First-principles data

SevenNet-0 (machine-learned potential) gives LiCu3 (Pm-3m) (+3.6% shear strain between [110] and [001]) an energy relative to the unstrained cell of 2.922 meV/atom and a shear stress of 2.178 GPa.
DFT-r2SCAN predicts that rock-salt GaN (Fm-3m) (-1% uniaxial strain along [001]) has an energy relative to the unstrained cell of 0.821 meV/atom and a uniaxial stress, positive in tension of -2.692 GPa.
GFN1-xTB (tight binding) predicts that 4H-SiC (P63mc) (+2.4% uniaxial strain along [11-20]) has an energy relative to the unstrained cell of 6.928 meV/atom and a uniaxial stress, positive in tension of 8.135 GPa.
DFT (LDA) predicts that zinc-blende HgSe (F-43m) (-0.5% uniaxial strain along [111]) has an energy relative to the unstrained cell of 0.129 meV/atom and a uniaxial stress, positive in tension of -0.296 GPa.
DFT-PBEsol gives RbMgBi (P4/nmm) (-1.5% biaxial strain in the (110) plane) an energy relative to the unstrained cell of 2.353 meV/atom and a mean in-plane stress, positive in tension of -0.728 GPa.
PET-OMAD-S (machine-learned potential) gives hexagonal MoP (+3.6% shear strain between [11-20] and [0001]) an energy relative to the unstrained cell of 9.130 meV/atom and a shear stress of 5.829 GPa.
DFT-r2SCAN gives ordered Hg0.8Cd0.2Se0.2Te0.8 (R3m) (+3.6% shear strain between [11-20] and [0001]) an energy relative to the unstrained cell of 1.569 meV/atom and a shear stress of 0.412 GPa.
DFT (LDA) predicts that CsPbBr3 (I4/mcm) (+1.6% biaxial strain in the (110) plane) has an energy relative to the unstrained cell of 3.134 meV/atom and a mean in-plane stress, positive in tension of 0.831 GPa.
DFT-HSE06 predicts that Ga4B2As3Sb3 (P3m1) (+0.5% biaxial strain in the (0001) plane) has an energy relative to the unstrained cell of 0.509 meV/atom and a mean in-plane stress, positive in tension of 0.708 GPa.
SevenNet-0+D3(BJ) (machine-learned potential) predicts that TiSnPtS6 (R3) (+1.2% biaxial strain in the (0001) plane) (remark: doubtful: it relaxed to a cell whose proportions differ from the given one's by over 8%) has an energy relative to the unstrained cell of 1.948 meV/atom and a mean in-plane stress, positive in tension of 1.359 GPa.
MACE-MPA-0 (machine-learned potential) gives hexagonal Ga2S3 (+1% biaxial strain in the (0001) plane) an energy relative to the unstrained cell of 0.895 meV/atom and a mean in-plane stress, positive in tension of 0.600 GPa.
MACE-MPA-0 (machine-learned potential) gives Ga2O3 (Pbcn) (-2% uniaxial strain along [001]) an energy relative to the unstrained cell of 3.232 meV/atom and a uniaxial stress, positive in tension of -5.417 GPa.
DFT (LDA) gives orthorhombic tridymite (SiO2) (C2221) (-3% uniaxial strain along [001]) an energy relative to the unstrained cell of 2.658 meV/atom and a uniaxial stress, positive in tension of -1.616 GPa.
DFT-PBEsol predicts that HP3-SiS2 (+0.5% uniaxial strain along [100]) has an energy relative to the unstrained cell of 0.052 meV/atom and a uniaxial stress, positive in tension of 0.160 GPa.
DFT-r2SCAN gives Ba2BiSbO6 (C2/m) (+2% uniaxial strain along [100]) an energy relative to the unstrained cell of 3.220 meV/atom and a uniaxial stress, positive in tension of 3.237 GPa.
DFT-PBEsol gives bromellite (BeO) (-1% uniaxial strain along [11-20]) an energy relative to the unstrained cell of 0.969 meV/atom and a uniaxial stress, positive in tension of -4.033 GPa.
DFT-r2SCAN predicts that Cd4Zn2SeS3Te2 (C2) (-3% biaxial strain in the (001) plane) has an energy relative to the unstrained cell of 9.057 meV/atom and a mean in-plane stress, positive in tension of -1.862 GPa.
DFT-PBEsol gives ordered Ge0.25Si0.75C (P-4m2) (+3% uniaxial strain along [001]) an energy relative to the unstrained cell of 9.191 meV/atom and a uniaxial stress, positive in tension of 9.392 GPa.
PET-OMat-S (machine-learned potential) gives beta-Si3N4 (+1.5% biaxial strain in the (0001) plane) an energy relative to the unstrained cell of 7.763 meV/atom and a mean in-plane stress, positive in tension of 7.664 GPa.
PET-OMat-S (machine-learned potential) gives GaAl5N6 (P3m1) (-3% uniaxial strain along [0001], other dimensions held) an energy relative to the unstrained cell of 13.08 meV/atom and a uniaxial stress, positive in tension of -13.01 GPa.
MACE-MPA-0+D3(BJ) (machine-learned potential) predicts that ordered Sc0.75In0.25N (Pm-3m) (-1% uniaxial strain along [111]) has an energy relative to the unstrained cell of 1.335 meV/atom and a uniaxial stress, positive in tension of -3.712 GPa.
PET-OMat-S+D3(BJ) (machine-learned potential) predicts that Rb2PdH6 (Fm-3m) (-0.8% uniaxial strain along [110]) has an energy relative to the unstrained cell of 0.057 meV/atom and a uniaxial stress, positive in tension of -0.151 GPa.
PET-MAD-S 1.6 (machine-learned potential) predicts that VNbWC3 (I4mm) (+1% uniaxial strain along [100]) has an energy relative to the unstrained cell of 0.960 meV/atom and a uniaxial stress, positive in tension of 3.018 GPa.
DFT (LDA) gives Ga2At3 (I41/amd) (-0.75% biaxial strain in the (110) plane) an energy relative to the unstrained cell of 0.421 meV/atom and a mean in-plane stress, positive in tension of -0.265 GPa.